When pyrochlore Er2Hf2O7 is calculated with DFT (r2SCAN), the shear modulus is 106 GPa and the Young's modulus is 267 GPa.
When Hg5In2Se8 [I-4m2] is calculated with r²SCAN+rVV10, the volume is 28.6 Å³/atom.
When the antiperovskite Ca3BiN (100) surface [Pm-3m] is calculated with DFT (r2SCAN), the adsorption energy of whole H2 in r2SCAN is -0.12 eV.
When TiOF [P4/mmm] is calculated with DFT (r2SCAN), the formation energy is -3.38 eV/atom.
We ran r²SCAN+rVV10 on the (211) surface plane of Ti-Tc-Os compound Ti2TcOs [Fm-3m] and found that its surface energy is 3.42 J/m2.
We ran hybrid DFT (HSE06) on terbium copper tungsten oxide (TbCuW2O8) [P-1] (remark: 4f levels left out) and found that its calculated band gap is 2.76 eV.
When Cu2GaBS4 [I-4] is calculated with DFT (r2SCAN) (remark: no self-trapped carrier was found), the electron self-trapping energy is 0.00 eV.
We ran DFT (r2SCAN) on the (112) surface plane of Dy-Ir-Zn compound Dy2Ir2Zn [Immm] and found that its work function is 3.57 eV.
When the B1 YBi (100) surface is calculated with r²SCAN+rVV10, the surface energy is 0.69 J/m2.
We ran DFT (r2SCAN) on Sc3SiN [P4/mbm] and found that its density is 3.60 g/cm³, its energy above competing phases is 66 meV/atom, its cohesive energy is 5.55 eV/atom and its states at Fermi level is 0.60 per eV per atom.
When aluminum zirconium titanium nitride (Al7ZrTi8N16) [P-1] is calculated with DFT (r2SCAN), the bulk modulus is 275 GPa.
When the (10-14) surface of Hf4Ru5In [R-3m] is calculated with DFT (r2SCAN), the work function is 3.90 eV.